Sc6Si2GeSe3 in C2/m; HSEsol; volume: 20.1 Å³ per atom
CdBeGeS3O in P1; r²SCAN; mean distance from S to its 2 nearest neighbours: 2.179 Å
vacancy-ordered double perovskite SnRb2Cl6 in Fm-3m; r²SCAN; lowest optical phonon at the zone centre (negative if imaginary): 28.61 cm⁻¹; mean electronic relative permittivity: 2.737; long-wavelength refractive index (mean over directions): 1.655; birefringence (extraordinary less ordinary index): 0.000; vs experiment: refractive index = 1.658 (at 589 nm)
ZnSiAsSb in Cc; HSE; formation energy: -0.15 eV per atom